We ran ωB97M-V//r2SCAN+rVV10 on the reaction Si2H6(g) + Cl* → SiH3* + SiH3Cl(g) (exchange with a surface group; the two bonds swap partners) at a surface Si atom on Cl-covered Si(110) (1.25 nm² cell) (remark: not checked against measurements; includes the strain of a crowded layer) and found that its binding energy before reaction (negative if bound) is -0.31 eV and its energy change on going from the separated reactants to the separated products is -0.37 eV.